Q: What does rev-vdW-DF2 give for HCOOH adsorbed on W(110)?
A: The shortest O–W bond length between adsorbate and surface is 2.13 Å, the shortest C–W bond length between adsorbate and surface is 2.20 Å, the longest intra-adsorbate O-C bond length is 1.47 Å, the C-H bond length of the adsorbed species is 1.10 Å and the O-H bond length of the adsorbed species is 0.98 Å.